First-principles data

Bi₂Te (space group P4/nmm, no. 129), under an applied pressure of 1.5 GPa
functional: r²SCAN+D3(BJ)
density of states within about 0.2 eV of the Fermi energy: 0.525 states/eV per atom

HfPd2Te4Se2 (space group P3m1), +1.6% biaxial strain in the (0001) plane, other dimensions held
functional: PBE+D3(BJ)
density of states within about 0.2 eV of the Fermi energy: 0.485 states/eV per atom
strain energy E_s: 5.254 meV atom⁻¹
mean in-plane stress σ_∥ (positive = tensile): 2.119 GPa